First-principles data

* ordered Sn₀.₅Si₀.₂₅Ge₀.₂₅O₂ (space group Immm, No. 71), (001) biaxial strain, ε = +3%: GGA-PBE lattice constant a 6.250 Å, lattice constant b 6.626 Å, lattice constant c 6.523 Å, density 5.731 g/cm³, mean distance to the nearest neighbour 1.923 Å, shortest distance from Ge to its first shell of neighbours 1.910 Å
* zinc-blende Si₀.₅Ge₀.₅: HSE calculated smallest direct gap 2.651 eV
* In₂Sc₂YN₅ (space group Immm, No. 71): GGA-PBE elastic Debye temperature 590.5 K
* gallium telluride (GaTe), nanosheet, +0.75% in-plane biaxial strain: GGA-PBEsol ionization potential 5.33 eV
* CuBe₃ (space group C2/m, No. 12), (010) biaxial strain, ε = -3%: DFT-LDA longest distance from Cu to its first shell of neighbours 2.786 Å, strain normal to the (010) plane 4.829 %
* NiPtSi (space group F4̄3m, No. 216), at p = 20 GPa: AM05 density of states within about 0.2 eV of the Fermi level 0.535 states/eV per atom, mean Fermi velocity 7.349 10⁵ m/s
* ordered Sn₀.₅Ge₀.₅O₂ (space group P2₁/c, No. 14), (100) biaxial strain, ε∥ = +1.5%, ε⊥ = 0: GGA-PBE mean distance to the nearest neighbour 1.948 Å, shortest distance from Ge to its first shell of neighbours 1.893 Å, longest distance from Ge to its first shell of neighbours 2.023 Å
* MoVTe₄ (space group P6̄m2, No. 187): rev-vdW-DF2 net moment 0.14 μB per atom
* NiPtTi₂Si₂ (space group Pmn2₁, No. 31): BLYP density of states within about 0.4 eV of the Fermi level 0.562 states/eV per atom
* CSi₃ (space group P3m1, No. 156), +0.5% strain applied along the [0001] axis: TPSS volume 14.7 Å³ per atom
* AuSb2 (space group Pa-3): DFT-LDA lattice constant a 6.625 Å, density 10.06 g/cm³, mean distance to the nearest neighbour 2.747 Å [experimental value: a = 6.658 Å (C2), density = 9.89 g/cm³ (pyrite type, X-ray density)]
* BaPbN2C2S2Cl2 (space group Pm), -2.4% uniaxial strain along [010]: GGA-PBEsol mean electron mass 0.84 electron masses
* dicalcium silicate (Ca₂SiO₄) (space group P2₁/c, No. 14): PBE+D3(BJ) calculated smallest direct gap 4.927 eV
* SnGe4SeTe4 (space group R3m): rVV10 hole mass (harmonic mean over directions) 0.271 m_e
* ordered BaZr₀.₅Ti₀.₅O₃ (space group P4/mmm, No. 123), (110) biaxial strain, ε = -1%: GGA-PBE energy relative to the unstrained cell 3.097 meV/atom, mean in-plane stress, positive in tension -3.327 GPa
* VSrSiO₅ (space group C2/c, No. 15): PBE+U energy of formation -3.09 eV per atom
* HfGe₂SiO₈ (space group Pmmm, No. 47): SevenNet-l3i5 (machine-learned potential) (remark: without LO-TO splitting) top optical phonon 865 cm⁻¹
* ordered Mg₂Sn₀.₂₅Si₀.₂₅Ge₀.₅ (space group I4/mmm, No. 139): PET-OMat-S (machine-learned potential) energy of formation -0.21 eV per atom
* NiPtCoMn (space group Pmmm, No. 47), (001) biaxial strain, ε∥ = +4.5%, ε⊥ = 0: GGA-PBE density of states within about 0.2 eV of the Fermi level 1.073 states/eV per atom, mean Fermi velocity 2.997 10⁵ m/s, spin polarisation near the Fermi level -42.50 %, largest spin moment on one atom 3.427 μB, energy relative to the unstrained cell 45.59 meV/atom, mean in-plane stress, positive in tension 12.64 GPa
* ZrPbAg₂S₄ (space group C2/m, No. 12): PET-OMat-S (machine-learned potential) lowest optical phonon at the zone centre (negative if imaginary) 34.59 cm⁻¹
* Pb3CdSn2Te6 (space group Amm2), -3% biaxial strain in the (100) plane: MACE-MPA-0 (machine-learned potential) energy relative to the unstrained cell 20.15 meV/atom, mean in-plane stress, positive in tension -3.527 GPa
* ordered Hf₀.₂₅Zr₀.₂₅Ti₀.₅O₂ (space group C222, No. 21), (100) biaxial strain, ε = +1%: GLLB-SC (remark: doubtful) mean electron mass 1.10 electron masses
* PdIr₂ (space group I4/mmm, No. 139): PET-OMat-S (machine-learned potential) volume 14.8 Å³ per atom
* SnSrSc₂O₆ (space group R3, No. 146): r²SCAN (remark: doubtful) hole mass (harmonic mean over directions) 2.542 m_e